TiNi3 intermetallic [No. 194] | DFT (r2SCAN) | volume: 11.4 Å^3/atom
ZnFeIr2 intermetallic [No. 225] | DFT (PBEsol) | volume: 13.3 Å^3/atom
Ta4Nb7 intermetallic [No. 2], external pressure of 9 GPa | DFT (PBEsol) | volume: 16.8 Å^3/atom
RhNiSi3Ge [Pm] | PET-OMat-S (machine-learned potential) | volume: 14.9 Å^3/atom